Computed values

Within MACE-MPA-0 (machine-learned potential), monoclinic PbMg<sub>2</sub>SeTe<sub>2</sub> (Cm) is found to have a shear modulus (Hill average) of 4.58 GPa, a Young's modulus (Hill average) of 13.09 GPa, a Poisson's ratio (Hill average) of 0.429, a longitudinal speed of sound in a polycrystal of 2.835 km/s, a transverse speed of sound in a polycrystal of 1.001 km/s and an elastic Debye temperature of 102.8 K.

rhombohedral CdB<sub>2</sub>SiO<sub>6</sub> (R-3) was studied in SevenNet-0 (machine-learned potential), where its shear modulus (Hill average) equals 67.95 GPa, its Young's modulus (Hill average) equals 175.6 GPa, its elastic constant C11 equals 349.7 GPa, its elastic constant C12 equals 112.2 GPa, its elastic constant C13 equals 73.45 GPa and its elastic constant C33 equals 159.4 GPa.

Within PET-OMat-S (machine-learned potential), rhombohedral Sr<sub>2</sub>BN<sub>2</sub>I (R-3m) is found to have a shear modulus (Hill average) of 16.06 GPa, a Young's modulus (Hill average) of 42.69 GPa, an elastic constant C11 of 77.90 GPa, an elastic constant C12 of 31.04 GPa, an elastic constant C13 of 22.71 GPa and an elastic constant C33 of 68.37 GPa.

Within PET-OMat-S (machine-learned potential), cubic CrFeCoGe (F-43m) is found to have a shear modulus (Hill average) of 59.64 GPa, a Young's modulus (Hill average) of 156.8 GPa, an elastic constant C11 of 181.7 GPa, an elastic constant C12 of 120.0 GPa, an elastic constant C44 of 92.54 GPa and a Poisson's ratio (Hill average) of 0.314.

cubic VInF<sub>3</sub> (Pm-3m) was studied in PET-OMat-S (machine-learned potential), where its shear modulus (Hill average) equals 25.75 GPa, its Young's modulus (Hill average) equals 68.18 GPa and its Poisson's ratio (Hill average) equals 0.324.

Within PET-MAD-S 1.6 (machine-learned potential), ScAg2Zn3 (P6/mmm) is found to have a shear modulus (Hill average) of 43.27 GPa, a Young's modulus (Hill average) of 111.3 GPa, an elastic constant C11 of 146.3 GPa, an elastic constant C12 of 58.57 GPa, an elastic constant C13 of 49.61 GPa and an elastic constant C33 of 176.4 GPa.

orthorhombic Ca<sub>2</sub>RuIrGaSi (Pmm2) was studied in PET-MAD-S 1.6 (machine-learned potential), where its shear modulus (Hill average) equals 22.73 GPa, its Young's modulus (Hill average) equals 53.72 GPa, its Poisson's ratio (Hill average) equals 0.182, its longitudinal speed of sound in a polycrystal equals 3.064 km/s, its transverse speed of sound in a polycrystal equals 1.911 km/s and its elastic Debye temperature equals 227.4 K.

Sr2SnTe3Se (Ama2) was studied in PBEsol, where its shear modulus (Hill average) equals 14.41 GPa, its Young's modulus (Hill average) equals 36.96 GPa, its Poisson's ratio (Hill average) equals 0.283, its longitudinal speed of sound in a polycrystal equals 3.021 km/s and its transverse speed of sound in a polycrystal equals 1.663 km/s.

Within PET-OMAD-S (machine-learned potential), Hf2C (R-3m) is found to have a shear modulus (Hill average) of 67.51 GPa, a Young's modulus (Hill average) of 172.1 GPa, an elastic constant C11 of 267.1 GPa, an elastic constant C12 of 72.63 GPa, an elastic constant C13 of 49.95 GPa and an elastic constant C33 of 266.1 GPa.

Ga5PAs3Sb (Imm2) was studied in PBEsol, where its shear modulus (Hill average) equals 41.38 GPa, its Young's modulus (Hill average) equals 103.1 GPa, its Poisson's ratio (Hill average) equals 0.245, its Vickers hardness (empirical estimate) equals 6.249 GPa and its longitudinal speed of sound in a polycrystal equals 4.860 km/s.

AgCuAl6 (P4/mmm) was studied in PET-MAD-S 1.6 (machine-learned potential), where its shear modulus (Hill average) equals 38.43 GPa, its Young's modulus (Hill average) equals 101.8 GPa, its elastic constant C11 equals 147.0 GPa, its elastic constant C12 equals 77.94 GPa, its elastic constant C13 equals 66.22 GPa and its elastic constant C33 equals 156.7 GPa.

Within MACE-MPA-0 (machine-learned potential), triclinic Cs<sub>6</sub>B<sub>2</sub>AsP<sub>3</sub> (P1) is found to have a shear modulus (Hill average) of 5.85 GPa, a Young's modulus (Hill average) of 15.13 GPa, a Poisson's ratio (Hill average) of 0.293, a longitudinal speed of sound in a polycrystal of 2.372 km/s, a transverse speed of sound in a polycrystal of 1.283 km/s and an elastic Debye temperature of 126.3 K.

monoclinic Zn<sub>5</sub>HgO<sub>6</sub> (C2/m) was studied in HSE06 (remark: doubtful: the cell is unstable against strain in DFT), where its shear modulus (Hill average) equals 26.94 GPa, its Young's modulus (Hill average) equals 76.80 GPa, its Poisson's ratio (Hill average) equals 0.425, its longitudinal speed of sound in a polycrystal equals 5.037 km/s, its transverse speed of sound in a polycrystal equals 1.816 km/s and its elastic Debye temperature equals 279.9 K.

Within SevenNet-0 (machine-learned potential), orthorhombic ZnAlInO<sub>4</sub> (Imma) is found to have a shear modulus (Hill average) of 64.71 GPa, a Young's modulus (Hill average) of 170.4 GPa, a highest zone-centre vibration of the computed cell of 621.9 cm⁻¹, an energy of mixing from ZnAl2O4 and ZnIn2O4 in the Fd-3m structure of 70.67 meV/atom, a Poisson's ratio (Hill average) of 0.316 and a longitudinal speed of sound in a polycrystal of 6.573 km/s.

La2P (I41/amd) was studied in MACE-MPA-0 (machine-learned potential), where its shear modulus (Hill average) equals 20.33 GPa, its Young's modulus (Hill average) equals 51.94 GPa, its elastic constant C11 equals 106.1 GPa, its elastic constant C12 equals 15.68 GPa, its elastic constant C13 equals 19.54 GPa and its elastic constant C33 equals 48.65 GPa.

tetragonal RhCuAl<sub>6</sub> (P4/mmm) was studied in MACE-MPA-0 (machine-learned potential), where its shear modulus (Hill average) equals 35.26 GPa, its Young's modulus (Hill average) equals 96.09 GPa, its elastic constant C11 equals 162.7 GPa, its elastic constant C12 equals 96.72 GPa, its elastic constant C13 equals 90.96 GPa and its elastic constant C33 equals 167.2 GPa.